## surface reaction SiCl$_{3}$N(CH$_{3}$)$_{2}$_ads → N(CH$_{3}$)$_{2}$_ads + SiCl$_{3}$_ads on CoSi$_{2}$(111), Si termination
harmonic transition-state theory on rev-vdW-DF2 results
remark: this method missed its lab check on barriers; only an estimate, as no saddle converged
log10(k$_{f}$/s⁻¹) at 200 °C: -0.7
log10(k$_{f}$/s⁻¹) at 300 °C: 1.4
log10(k$_{f}$/s⁻¹) at 400 °C: 2.9
log₁₀(k_−1/s⁻¹), reverse step, per site with θ = 1 for each reacting adsorbate, T = 300 °C: -4.7
common logarithm of the reaction probability per molecule striking the surface from the gas at 300 °C: -11.1

## gas-phase reaction SiH3(NMe2) + NH3 → SiH2(NH2)(NMe2) + H2
ωB97M(2)//PBE0-D3(BJ) results
remark: not checked against measurements; the barrier from the reactants' complex may be much higher
ΔH^‡ at 298 K for one step, referenced to isolated reactants: 151.7 kJ/mol

## fluorine segregated at the Cu(111)∥Ru(0001) coincidence interface, one solute atom per 0.72 nm², with Ru strained -2.7% and -2.7% to fit a 13:12 surface-cell match at 16.1° rotation
DFT-PBEsol results
remark: the same calculation in r2SCAN missed its lab check; an idealized interface, with no sites tried inside the Ru; the conductor would break within itself first
Rice-Wang change in work of separation per solute atom, solute on the Ru fracture surface (negative if embrittling): -2.03 eV

## gas-phase reaction CrF → Cr + F
a collision-limit estimate on ωB97M-V//PBE0-D3(BJ) results
remark: not checked against measurements
common logarithm of an upper bound on the high-pressure-limit rate constant in s⁻¹ at 200 °C: -38.3
common logarithm of an upper bound on the high-pressure-limit rate constant in s⁻¹ at 300 °C: -29.0
common logarithm of an upper bound on the high-pressure-limit rate constant in s⁻¹ at 400 °C: -22.5